DFT results

HSE06 predicts that interstitial Ir in monoclinic HfO2 [P21/c] (net spin 2 μB at charge +5 and 1 μB at charge +4) (remark: an unsure charge correction; such values missed their lab check) has an energy released on relaxing charge state +5 from the equilibrium geometry of charge state +4 to its own of 0.86 eV, a Huang–Rhys factor on the q = +5 potential energy surface, starting from the q = +4 structure of 22, an effective vibrational energy ħΩ of the charge +5 state along the +5/+4 configuration coordinate of 30 meV, an energy released on relaxing charge state +4 from the equilibrium geometry of charge state +5 to its own of 0.93 eV, a Huang–Rhys factor on the q = +4 potential energy surface, starting from the q = +5 structure of 24 and an effective vibrational energy ħΩ of the charge +4 state along the +5/+4 configuration coordinate of 31 meV.